Calculated properties

* tantalum metal (Ta) [P4$_{2}$/mnm], C trapped at a vacancy, most stable inequivalent Ta site, C coordinated by 7 Ta, host Ta relaxed off their lattice sites: DFT (r2SCAN) vibrational energy ħω of C in the fixed host (lowest of three modes) 45 meV, vibrational energy ħω of C in the fixed host (middle of three modes) 52 meV, vibrational energy ħω of C in the fixed host (highest of three modes) 93 meV
* tungsten monocarbide (WC) [P$\bar{6}$m2], Os interstitial ($\mathrm{Os_{i}}$): DFT (r2SCAN) Bader charge of Os -0.36 e, magnetic moment of Os 0 μB, relaxation volume 24.2 Å³, shortest Os-C distance 1.84 Å, shortest Os-W distance 2.34 Å
* hydrogen-passivated Si$_{0.5}$Ge$_{0.5}$(100)-2×1 surface with a single H bonded to every dimer atom, etch step (*Si)GeH3 + *Ge-H → *Si + *Ge + GeH4(g) (GeH4 leaving, with a neighbour's H; once the site has reacted with 2 H2), initial d(Ge-H) = 1.53, 1.53, 1.54 Å and d(Ge-Si) = 2.40 Å at the reacting Ge, 2.40 Å bond broken, cell area 1.22 nm²: RPBE//r2SCAN+rVV10 (remark: r2SCAN+rVV10 missed its lab check on barriers; may include the relief of strain in an etched pit; one random arrangement of the alloy) reverse barrier (from the adsorbed products) 0.87 eV
* amorphous SiO$_{2}$ surface with 1.4 free OH/nm², etch step (*O)2Si(OH)2 + H2O(g) → (*O)Si(OH)3 + *OH (H2O breaking the Si-O back bond; once the site has reacted with 1 H2O), initial coordination shell of the reacting Si: 4 O at 1.61, 1.62, 1.63 and 1.63 Å, scissile bond 1.63 Å, supercell area 1.45 nm²: transition-state theory on HSE06-D3(BJ)//r2SCAN+rVV10 with a CCSD(T) cluster correction (remark: r2SCAN+rVV10 missed its lab check on barriers; a higher saddle may lie on the way; one patch of a glass that a learned potential made; one site of one small amorphous model; the surface is metastable, as it has a lower form) log10 of the rate of crossing the barrier in s⁻¹ (from the gas at 1 Torr, per free site, 25 °C) -15.4, log10 of the rate of crossing the barrier in s⁻¹ (from the gas at 1 Torr, per free site, 250 °C) -8.2, log10 of the rate of crossing the barrier in s⁻¹ (from the gas at 1 Torr, per free site, 600 °C) -4.3, log10 of the rate constant of crossing the barrier in s⁻¹ (from the adsorbed state, 25 °C) -13.1, log10 of the rate constant of crossing the barrier in s⁻¹ (from the adsorbed state, 250 °C) -2.3, log10 of the rate constant of crossing the barrier in s⁻¹ (from the adsorbed state, 600 °C) 3.4
* aluminum and vanadium co-doped HfO$_{2}$, monoclinic P21/c polymorph, 9.38% and 9.38% of cation sites respectively, no applied stress, one SQS realization with cell contents Hf$_{26}$Al$_{3}$V$_{3}$O$_{64}$: r2SCAN+rVV10 effective coordination number of O 2.9, mean bond length of O 2.039 Å
* O on N's site with added H near the interface of Al2SiO5 on GaN(0001), 4.1 Å into the GaN from interface 1, the Ga face, (0001), of GaN against Al2SiO5: DFT (r2SCAN) (remark: one site in one model; its depth differs with its charge; this method missed its lab check) N-H bond length (charge state +2) 1.012 Å, harmonic N-H stretch wavenumber (charge state +2) 3529 cm-1, anharmonic N-H stretch wavenumber (charge state +2) 3379 cm-1, harmonic N-D stretch wavenumber (charge state +2) 2579 cm-1, anharmonic N-D stretch wavenumber (charge state +2) 2498 cm-1
* 2H-WSe2 [P63/mmc], Cl on Se's site next to a vacancy of Se, 2H polytype, at the measured lattice, charge 0, C1 symmetry: DFT-PBEsol mean distance from Cl to 3 W neighbours (for the defect's Cl) 2.408 Å
* 4H-SiC:V (P63mc, 1.56% of Si sites, [V] = 7.6×10²⁰ cm⁻³), neutral impurity under periodic boundary conditions, cubic-like (k) site surrounded by 4 C, site-symmetry group m (C$_{s}$), cell held at the undoped r2SCAN lattice, without spin-orbit coupling: TASK on r2SCAN geometries (remark: not checked against measurements; another form is close in energy, and other methods may prefer it) shift on doping of the fourth-lowest level into which the conduction band edge splits (majority spin) 0.081 eV, spectral weight of the fourth-lowest level into which the conduction band edge splits (majority spin) 37 %
* wurtzite AlN [P63mc], Ge on Al's site next to Zn on Al's site, charge -1, spin 1/2, about C1 symmetry, nucleus: Al with 4 N at 1.84 to 1.90 Å, 3.21 Å from the atom with the most spin: r2SCAN on HSE06 geometries (remark: this charge is never the stable one) quadrupole coupling eQVzz/h of ²⁷Al -4.24 MHz, net spin on the atom (in its Voronoi cell) 0.015 electrons
* clean rutile TiO$_{2}$(110) surface, surface Ti atom (bonded to 5 O, and to N of the adsorbate; 1.2 Å below the adsorbate-free surface's top heavy atom; one of 2 alike) beside reacted Hf(NMe2)4 (split into C6H18HfN3 (on O and Ti) and C2H6N (on Ti)), at a coverage of 0.87/nm²: PBEsol ΔSCF on r2SCAN+rVV10 geometries (remark: its lab check passed, but had no case like this; its calibration, in a metal, may not carry over; other products may be lower; less sure, as electrons probably drifted into a level that the hole pulls down; less sure for a transition metal in a compound) core-level Ti 2p3/2 binding energy (from the vacuum level of the adsorbate-free surface, calibrated to one measured line) 463.36 eV
* elementary step Zn(C$_{2}$H$_{5}$)$_{2}$* → Zn(C$_{2}$H$_{5}$)* + C$_{2}$H$_{5}$* on the Mo(110) surface precovered by acetylacetonate (2.3 per nm²), 1.75 nm² cell, acac: acetylacetonate: rev-vdW-DF2 (remark: the layer has a lower arrangement that the search missed) Zn-C distance in the transition state (breaking bond) 2.37 Å, magnitude of the transition state's imaginary frequency (rigid slab) 151 cm-1, net Bader charge on the adsorbate in the transition state -0.31 e, zero-point correction to the forward barrier -0.02 eV
* monoclinic hafnium dioxide, Mg–Cu defect pair ($\mathrm{Mg_{Hf}}$–$\mathrm{Cu_{i}}$), charge +2, spin 1/2, about C1 symmetry, nucleus: Hf with 7 O at 2.06 to 2.18 Å, 2.17 Å from the atom with the most spin: DD-PBE0 on HSE06 geometries net spin on the atom (in its Voronoi cell) -0.011 electrons
* heterobilayer of WS$_{2}$ stacked on polar α-In$_{2}$Se$_{3}$, √7×√7 on 2×2 cells, rotated by 19°, the polar layer strained to fit, the polar layer's dipole towards WS2, which lies on its fourfold side: optB86b-vdW (remark: not checked against measurements) valence band maximum relative to the vacuum above -5.487 eV, conduction band minimum relative to the vacuum above -4.699 eV
* aqueous-phase attack of the HF$_{2}$⁻ ion that cleaves the Si–N bond of Si(NH$_{2}$)$_{2}$F-NHSiH$_{3}$ (a cluster representing silicon nitride), 6 additional explicit water molecules, 1 M etchant, associative mechanism: ωB97M-V/SMD//B3LYP-D4 (remark: this method missed its lab check; probably overstates the barrier, as another protonated group would leave first; another path, with a much lower barrier, may be taken instead; ωB97M-V's Si-N barriers are far below those from measured etch rates) gas-phase electronic part of the Gibbs energy barrier at 25 °C 69.5 kJ/mol, continuum solvation part of the Gibbs energy barrier at 25 °C 4.1 kJ/mol, zero-point part of the Gibbs energy barrier at 25 °C -13.4 kJ/mol, thermal enthalpy part of the Gibbs energy barrier at 25 °C 0.4 kJ/mol, entropic (-TΔS) part of the Gibbs energy barrier at 25 °C -2.4 kJ/mol
* dimerized Si(100) (2×1) with a single H chemisorbed on every dimer atom, one impact of a neutral 5 eV H atom, normal incidence, aimed 0.1 Å from the highest Si atom, on a line passing 0.58 Å from an H 1.4 Å above the top and 0.10 Å from an Si at the top, slab at 0 K: r2SCAN molecular dynamics (remark: one trajectory, not a mean) greatest depth of the H (below the host's highest atom, negative above it) -1.03 Å, closest approach of the projectile to any H atom 0.63 Å, closest approach of the projectile to any Si atom 1.14 Å
* SiCl$_{2}$OH(ads) → SiCl$_{2}$(ads) + OH(ads) on Mo$_{5}$Si$_{3}$(110) with Si termination: RPBE//rev-vdW-DF2 activation barrier from the adsorbed reactant 0.44 eV